Computed values

## NASICON-type AgTi2(PO4)3
r2SCAN results
static k value: 15.5

## W6Ni6C (Fd-3m, #227)
r2SCAN results
electron-phonon resistivity at 300 K: 83.0 micro-ohm cm